First-principles data

Calculations on Zn25Fe2Se27 (Imm2, #44) (close pair) with DFT-r2SCAN yield a total spin magnetic moment of the cell of 8 μB and a largest local spin magnetic moment μ_spin of 3.441 μB.
With r2SCAN+rVV10, we obtain for substitutional cobalt on the titanium site (Co_{Ti}) in TiVO3 (R-3, #148) (1 in 8) a total spin magnetic moment of the cell of 3 μB and a largest local spin magnetic moment μ_spin of 2.216 μB.
Calculations on neutral hydrogen at an interstitial site (H_{i}) in cubic BaF2 (Fm-3m, #225) (24-atom cell) with DFT-PBEsol yield a total spin magnetic moment of the cell of 1 μB and a largest local spin magnetic moment μ_spin of 0.810 μB.
With DFT-r2SCAN, we obtain for As substituting for S (site 2 of 3) in AlPS3Se (P1) (1 in 18) a total spin magnetic moment of the cell of 1 μB and a largest local spin magnetic moment μ_spin of 0.374 μB.